{"formula": "GaIn₂BiO₆", "sg": "R3", "xc": "DFT (LDA)", "hole mass (harmonic mean over directions) [m_e]": 1.866}
{"formula": "AlInN₂", "sg": "Cm", "case": "+3.6% uniaxial strain along [010], other dimensions held", "xc": "LAK", "electron effective mass [electron masses]": 0.21}
{"formula": "CaF2-type platinum dialuminide", "xc": "PET-OMat-S (machine-learned potential)", "shear modulus (Hill average) [GPa]": 20.01, "Young's modulus (Hill average) [GPa]": 57.13, "elastic constant C11 [GPa]": 151.0, "elastic constant C12 [GPa]": 122.6, "elastic constant C44 [GPa]": 25.22, "Poisson's ratio (Hill average)": 0.428}
{"formula": "Ta4WC5", "sg": "I4/m", "case": "+1.5% uniaxial strain along [001]", "xc": "DFT-PBE", "density of states within about 0.2 eV of the Fermi level [states/eV per atom]": 0.356, "uniaxial stress, positive in tension [GPa]": 7.964}